## substitutional Ru on one Al site 2.9 Å below the Al-terminated NiAl(100) surface
rev-vdW-DF2 results
height of Ru above the clean surface's top atoms: -2.73 Å
displacement of Ru from the lattice site: 0.12 Å
distance from Ru to the nearest Al: 2.53 Å
distance from Ru to the nearest Ni: 2.64 Å
Bader charge of Ru: -1.01 e
largest displacement of a host atom: 0.32 Å